{"compound": "La₂Ti₂O₇", "space_group": "P2₁", "system": "Oᵢ center", "method": "hybrid DFT (HSE06)", "(0/2−) transition level above the valence band [eV]": 2.63, "(0/2−) transition level below the conduction band [eV]": 1.94}